Calculated properties

1. the reaction Zn(C2H5)* + RhCl3* → Zn(C2H5)Cl* + RhCl2* on Rh(111): RPBE//rev-vdW-DF2 (remark: only an estimate, as no saddle converged; a reactant or product has no intact minimum) transition-state energy relative to the separately adsorbed reactants 0.11 eV
2. step in which adsorbed CHCHCHCCCHO and adsorbed O react to give adsorbed CHCHCHCCCO and adsorbed OH on Ru(10-11): optB88-vdW//rev-vdW-DF2 (remark: the same calculation in rev-vdW-DF2 missed its lab check) transition-state energy relative to the separately adsorbed reactants 2.02 eV
3. step in which adsorbed CH3C(O)CC(CH2)O and adsorbed O react to give adsorbed CH3C(O)CC(CH)O and adsorbed OH on Mo(110): rev-vdW-DF2 (remark: this method missed its lab check) transition-state energy relative to the separately adsorbed reactants 1.61 eV
4. cyclo[C(C)CHCHCHCH]* + O* → cyclo[C(C)CCHCHCH]* + OH* on Ir(211): r²SCAN+rVV10//rev-vdW-DF2 (remark: the same calculation in rev-vdW-DF2 missed its lab check; the barrier may be too low, as DFT didn't follow the whole path) transition-state energy relative to the separately adsorbed reactants 1.73 eV
5. the reaction CH3NC(CH3)N* + O* → CH3C(N)NCH2* + OH* on Cu(111): rev-vdW-DF2 (remark: this method missed its lab check) transition-state energy relative to the separately adsorbed reactants 0.76 eV
6. MoCl4* + SiH3* → MoCl3* + SiH3Cl* on tetragonal MoSi2(112) (Si termination): optB88-vdW//rev-vdW-DF2 (remark: the same calculation in rev-vdW-DF2 missed its lab check; further bonds break past the saddle) transition-state energy relative to the separately adsorbed reactants 0.77 eV
7. surface reaction AlI2* + CuI* ⟶ AlI3* + Cu* on the Al-terminated (001) slab of θ-phase CuAl2: r²SCAN+rVV10//rev-vdW-DF2 (remark: the same calculation in rev-vdW-DF2 missed its lab check; the saddle is only one stage's, and another may be higher; DFT didn't follow the whole path) transition-state energy relative to the separately adsorbed reactants 0.64 eV